DFT results

chlorine diffusion along the Σ=5 (001) twist boundary of face-centred cubic Ir; r²SCAN (remark: this method missed its lab check; may depend on the cell's width); migration energy of the Cl interstitial or interstitialcy along [310] 2.04 eV; migration energy of the Cl interstitial or interstitialcy along [-130] 2.04 eV
dimerized Si(100) (2×1) fully covered by OH/H pairs, one per dimer, with the OH groups in line along one side of the row, Cl atom (bonded to Al; one of 2 alike) of intact adsorbed AlMeCl2, coverage 0.85 × 10¹⁴ cm⁻²; PBEsol ΔSCF on r2SCAN+rVV10 geometries (remark: its lab check passed, but had no case like this; the surface is metastable, as it has a lower form); Cl 2p3/2 binding energy (referenced to the vacuum level of the adsorbate-free surface, calibrated to one measured line) 203.27 eV
uncoated RuAl(110) substrate, ordered monolayer of the phosphonic acid C11H23O3P (R-PO(OH)2 → RPO3H* + ½ H2, R = undec-10-enyl), 1-molecule cell, 3.99 molecules/nm²; rev-vdW-DF2 (remark: r2SCAN+rVV10's magnetism here may be an artefact); number of gauche defects in the chains 0 per cell; number of adsorbate–surface bonds averaged over the molecules 2 per molecule; O(molecule)–Al(surface) bond length 1.89 angstrom; O(molecule)–Ru(surface) bond length 2.22 angstrom
gallium zinc oxide (amorphous, 2 Ga per 1 Zn), O atom (of a hydroxyl; neighbours Ga at 1.89 Å (which has 4 O), Zn at 2.03 Å (4 O), Zn at 2.35 Å (3 O); H at 1.002 Å; 1.0 Å from the defect) at interstitial H (charge -1; as a hydroxyl; nearest metals Ga at 2.5 Å, Zn at 2.5 Å, Zn at 2.5 Å, Zn at 2.6 Å and Ga at 2.7 Å); r2SCAN ΔSCF (remark: a learned potential made the glass; metals trap two of the electrons; includes a lasting rearrangement of the glass; without the cell's charged background, about 0.2 eV higher per unit of positive charge); O 1s core-level binding energy shift relative to the O average in the defect-free film 1.35 eV
Y(NCO)2⁺ + NCO⁻ channel in the electron-impact ion-pair dissociation of gas-phase Y(NCO)3; ωB97M-V//ωB97X-D3(BJ) (remark: not checked against measurements); thermochemical threshold Eth(0 K) 8.16 eV
a single Cu adatom on one layer of pseudomorphic Ru on Mo(110); PBEsol (remark: not checked against measurements; probably depends on the cell's size; the added element's arrangement is assumed); hopping diffusion barrier along the second easiest direction 0.592 eV
MgF2 (110), ligand transfer F* + SiHCl(CH3)2 → H* + SiFCl(CH3)2, which hands H to a top Mg atom (originally bonded to 5 F), in-plane supercell area: 1.58 nm2; rev-vdW-DF2//r2SCAN+rVV10 (remark: r2SCAN+rVV10 missed its lab check on barriers; a lower path may exist; the barrier may be largely the molecule's release from another site); ΔE‡ relative to the adsorbed state 1.61 eV; energy of the transition state relative to the isolated reactants 0.74 eV; reverse reaction barrier with the products still adsorbed 0.02 eV
amorphous In-Ga-Zn oxide (In:Ga:Zn = 5:1:6), O atom (bonded to 1 In and 3 Zn; 2.53 Å from the defect) at an O vacancy (charge +2; the missing O was bonded to 2 In and 2 Zn; nearest metals Zn at 2.1 Å, In at 2.2 Å, In at 2.3 Å, Zn at 2.4 Å and Zn at 3.2 Å); LAK on r2SCAN geometries (remark: such values missed their lab check; a learned potential made the glass); electric quadrupole coupling constant C_Q of the O-17 nucleus 2.01 MHz
dissociation of adsorbed HI into adsorbed H and I on Si-terminated NbSi2(10-12) precovered with 9.8 Si per nm², periodic surface cell of 1.53 square nanometres; harmonic transition-state theory on optB88-vdW//rev-vdW-DF2 (remark: the same calculation in rev-vdW-DF2 missed its lab check on clean surfaces' barriers; an adsorbed state may be short-lived; no saddle, as the path falls straight to the products); log10 k_fwd (s⁻¹) at 200 °C 12.9; log10 k_fwd (s⁻¹) at 300 °C 12.7; log10 k_fwd (s⁻¹) at 400 °C 12.5
GaN in P63mc, Be interstitial at a perfect basal screw dislocation, Burgers vector 1/3⟨11-20⟩, line along ⟨11-20⟩, core structure: shuffle set, in the middle of a six-membered ring, one defect per 12.7 Å of line; HSE06 on r2SCAN geometries (remark: the same calculation in r2SCAN missed its lab check in Si; the core shifts or is rebuilt, so it depends on the defects' spacing); defect–dislocation binding energy for q = +2, positive for attraction 2.31 eV
InAl3P4 in P-43m, vanadium dopant on an Al site, ordered alloy; DD-RSH-CAM (remark: less sure for a partly filled d or f shell; this method missed its lab check); acceptor ionization energy (0/-1) 1.76 eV; transition level ε(0/-1) measured down from the CBM 0.79 eV
Ge(100)-(2×1) surface with every surface dimer terminated by one F per atom, etch step (*Ge)2GeF2 + F(g) → (*Ge)GeF3 + *Ge• (F• breaking the Ge-Ge back bond; once the site has reacted with 1 F2), in-plane supercell area: 1.28 nm2; rev-vdW-DF2//r2SCAN+rVV10 (remark: r2SCAN+rVV10 missed its lab check on barriers; a barrierless path may exist; any barrier to the etchant's arrival is left out; its electronic state is in doubt; no saddle was found; semilocal DFT tends to lower or remove radicals' barriers); ETS − EIS 0.19 eV; largest cumulative energy rise between any state and a later one on the reaction pathway 0.19 eV